DFT results

amorphous oxide of In and Zn in the atomic ratio 2:1, In atom (bonded to 6 O at 2.10 to 2.31 Å), defect-free, melt-quenched sample 5
functional: LAK on r2SCAN geometries
remark: such values missed their lab check, which had only other elements; a learned potential made the glass
quadrupole coupling C_Q of ¹¹⁵In: 142 MHz